DFT results

When melt-quenched amorphous In₀.₆₁Zn₀.₂₈Sn₀.₁₁O₁.₄₂ is calculated with r2SCAN+rVV10 (remark: a learned potential made the glass), the ε∞ is 4.55 and the εs is 16.6.
We ran r2SCAN+rVV10 on melt-quenched amorphous SiAlOxNy (Si:Al = 76:24, O:N = 84:16) (remark: a learned potential made the glass) and found that its ε∞ is 2.60 and its εs is 5.59.
When melt-quenched amorphous La₀.₈₅Ta₀.₀₉Hf₀.₀₆O₁.₆₂ is calculated with r2SCAN+rVV10 (remark: a learned potential made the glass), the ε∞ is 4.19 and the εs is 25.7.
We ran r2SCAN+rVV10 on melt-quenched amorphous Zr₀.₇₆La₀.₁₆Hf₀.₀₈O₁.₉₂ (remark: a learned potential made the glass) and found that its ε∞ is 4.60 and its εs is 24.2.
When amorphous Si56Y31B13 oxide is calculated with r2SCAN+rVV10 (remark: a learned potential made the glass), the ε∞ is 2.76 and the εs is 7.66.
When amorphous Ge40As22Se38 is calculated with r2SCAN+rVV10 (remark: a learned potential made the glass), the ε∞ is 14.1 and the εs is 21.2.
When amorphous Si50N39H11 at 2.552 g/cm³ is calculated with r2SCAN+rVV10 (remark: a learned potential made the glass), the ε∞ is 6.46 and the εs is 9.74.
We ran r2SCAN+rVV10 on melt-quenched amorphous Ge₁₂Si₃₀Te₅₈ (remark: a learned potential made the glass) and found that its ε∞ is 10.5 and its εs is 13.6.
When melt-quenched amorphous Al₀.₇₇La₀.₂₃O₁.₅ is calculated with r2SCAN+rVV10 (remark: a learned potential made the glass), the ε∞ is 3.13 and the εs is 12.1.
When melt-quenched amorphous AlHfSiOxNy (Al:Hf:Si = 76:17:7, O:N = 92:8) is calculated with r2SCAN+rVV10 (remark: a learned potential made the glass), the ε∞ is 3.23 and the εs is 11.0.
When melt-quenched amorphous Si–N–H (48 at.% Si, 23 at.% N and 29 at.% H, ρ = 2.464 g/cm³) is calculated with r2SCAN+rVV10 (remark: a learned potential made the glass), the ε∞ is 8.00 and the εs is 11.3.
When melt-quenched amorphous Zr₀.₅La₀.₃₈Si₀.₁₂O₁.₈₁ is calculated with r2SCAN+rVV10 (remark: a learned potential made the glass), the ε∞ is 4.20 and the εs is 21.9.
When melt-quenched amorphous Hf₀.₆Mg₀.₂₃Ti₀.₁₂Si₀.₀₅O₁.₇₇ is calculated with r2SCAN+rVV10 (remark: a learned potential made the glass), the ε∞ is 4.12 and the εs is 18.5.
We ran r2SCAN+rVV10 on melt-quenched amorphous ZnO-In2O3-SnO2 (25 mol% In2O3 and 12.5 mol% SnO2, balance ZnO) (remark: a learned potential made the glass) and found that its ε∞ is 4.44 and its εs is 15.9.
We ran r2SCAN+rVV10 on melt-quenched amorphous Zr₀.₈₄Al₀.₁₆O₁.₉₂ (remark: a learned potential made the glass) and found that its ε∞ is 4.38 and its εs is 21.6.
When amorphous As49Te30Se21 is calculated with r2SCAN+rVV10 (remark: a learned potential made the glass), the ε∞ is 13.1 and the εs is 20.1.
We ran r2SCAN+rVV10 on melt-quenched amorphous Ge₁₇Si₄₁Te₄₂ (remark: a learned potential made the glass) and found that its ε∞ is 12.9 and its εs is 16.9.
We ran r2SCAN+rVV10 on melt-quenched amorphous Al₀.₅₃La₀.₃₈Zr₀.₀₉O₁.₅₄₅ (remark: a learned potential made the glass) and found that its ε∞ is 3.52 and its εs is 16.0.
We ran r2SCAN+rVV10 on melt-quenched amorphous As₂₀Ge₁₄Se₆₆ (remark: a learned potential made the glass) and found that its ε∞ is 6.97 and its εs is 9.88.
When melt-quenched amorphous Si₀.₉₁Zr₀.₀₉O₂ is calculated with r2SCAN+rVV10 (remark: a learned potential made the glass; the cells have voids), the ε∞ is 2.28 and the εs is 4.38.
We ran r2SCAN+rVV10 on melt-quenched amorphous In₀.₇₄Si₀.₂₆O₁.₆₃ (remark: a learned potential made the glass) and found that its ε∞ is 3.79 and its εs is 13.1.
When melt-quenched amorphous SiBOxNy (Si:B = 57:43, O:N = 83:17) is calculated with r2SCAN+rVV10 (remark: a learned potential made the glass), the ε∞ is 2.32 and the εs is 4.00.
When melt-quenched amorphous ZrHfLaOxNy (Zr:Hf:La = 56:37:7, O:N = 65:35) is calculated with r2SCAN+rVV10 (remark: a learned potential made the glass), the ε∞ is 5.70 and the εs is 26.4.
We ran r2SCAN+rVV10 on melt-quenched amorphous Sn₀.₇Mg₀.₃O₁.₇ (remark: a learned potential made the glass) and found that its ε∞ is 3.94 and its εs is 14.1.